Simulation summary

- Ruddlesden-Popper Sr3Zr2O7, (001) film at +2% biaxial strain, space group Cmc21, the ideal Ruddlesden-Popper cell's axes a ≤ b: PBEsol (remark: not checked against measurements) mean polar displacement Δ_Zr along a 0.035 Å, mean polar off-centring of zirconium along the b axis 0.035 Å, mean Zr polar displacement ⟨u$_{c}$⟩ 0.000 Å